the reaction CH3CCH* → CH3CC* + H* on Ru(10-11) was studied in RPBE//rev-vdW-DF2, where its activation barrier from the adsorbed reactant equals 0.48 eV and its energy of the transition state relative to the gas-phase reactant equals -1.85 eV.
Within RPBE//rev-vdW-DF2, the loss of one H atom from adsorbed MoO(OH)Cl<sub>2</sub> to the Mo(110) surface, leaving MoO<sub>2</sub>Cl<sub>2</sub>* and H* is found to have an activation barrier from the adsorbed reactant of 0.52 eV.